Formula	Symmetry	System	Method	Remark	Result
HfTiNb8	Cmmm	+3% biaxial strain in the (010) plane	HSE03	-	calculated VBM–CBM gap 0.0 eV
hcp Ir	-	-	LDA	doubtful	average band velocity magnitude at EF 5.457 10⁵ m/s